{"compound": "CaScO2", "space_group": "Fd-3m", "system": "(210) surface", "method": "r2SCAN", "surface formation energy [J/m²]": 0.98}
{"compound": "Cr3Si4", "space_group": "I4/mmm", "method": "r2SCAN", "magnetization M [μB/atom]": 0.00}
{"compound": "NaLa3Al6Th4Si6O10", "space_group": "R3m", "method": "r²SCAN, with independent particles", "k_film(365 nm)": 2.09, "film n at 365 nm": 3.18}
{"compound": "TcMo2Ge", "space_group": "P4_2/mmc", "system": "(1 0 2) surface plane", "method": "PBEsol", "work function φ [eV]": 4.52}
{"compound": "Ta2AgLi5Te8", "space_group": "I-4m2", "method": "HSE06", "computed energy gap [eV]": 2.24}
{"compound": "Al4Mg7BaTe14", "space_group": "Cm", "method": "r²SCANh", "computed energy gap [eV]": 3.00}
{"compound": "Fe2VAl", "space_group": "Fm-3m", "method": "r2SCAN", "r2SCAN high-frequency relative permittivity": 33.24}
{"compound": "RhCrMgS4", "space_group": "Imma", "system": "(0 0 1) surface plane", "method": "r2SCAN", "remark": "may be polar", "surface formation energy [J/m²]": 1.02}
{"compound": "RhBO3", "space_group": "R-3c", "method": "fully quasi-harmonic phonons in HSE06 (with r²SCAN's k-mesh correction)", "full-QHA orientation-averaged linear expansion coefficient αL at room temperature with the HSE06 hybrid functional [×10⁻⁶ K⁻¹]": 3.9}
{"compound": "NbTaCa2O4F2", "space_group": "Ima2", "method": "r2SCAN", "ρ_calc [g/cm^3]": 5.98, "formation energy with respect to competing phases [meV/atom]": 16, "cohesive energy of the solid [eV atom⁻¹]": 6.48}
{"compound": "HfCrSbO6", "space_group": "P-31c", "system": "temperature: 300", "method": "HSE06", "fractional four-phonon scattering rate Γ4/Γ_tot of heat-carrying phonons at room temperature from the HSE06 Boltzmann transport equation (BTE) [%]": 2.6, "phonon mean free path at 50% cumulative lattice thermal conductivity at room temperature (BTE, HSE06) [nm]": 128.1}
{"compound": "Fe3Be4Zn5Si6O24", "space_group": "P1", "method": "r²SCAN+U, quasi-harmonic to first order", "r2SCAN+U mean linear CTE at room temperature [×10⁻⁶ K⁻¹]": 4.3, "mean linear thermal expansion coefficient from 300 to 1000 K calculated with r2SCAN+U [×10⁻⁶ K⁻¹]": 6.2, "thermodynamic Grüneisen parameter at room temperature from r2SCAN with a Hubbard U correction": 0.63, "isochoric thermal pressure coefficient γV at room temperature from r2SCAN with a Hubbard U correction [MPa/K]": 1.68}